A Ru atom (bonded to 9 C, and to Ge of the surface) of intact adsorbed RuCp2 on Ge(100)-p(2×2) (clean, buckled dimers) (surface concentration Γ = 0.78 nm⁻²) was studied in HSE06 ΔSCF on r2SCAN+rVV10 geometries (remark: its lab check passed, but had no case like this; partly dissociated, with a bond stretched by over 18%; its calibration, in a metal, may not carry over; less sure for a transition metal in a compound), where its core-level Ru 3d5/2 binding energy (from the vacuum level of the adsorbate-free surface, calibrated to one measured line) equals 285.37 eV.